Computed values

Ba2FePtO6 (space group R-3m) / r²SCAN+U / elastic constant (C11): 211 GPa / elastic constant (C12): 85.2 GPa / elastic constant (C13): 79.7 GPa / elastic constant (C33): 239 GPa / elastic constant (C44): 30.8 GPa / elastic constant (C14): -2.2 GPa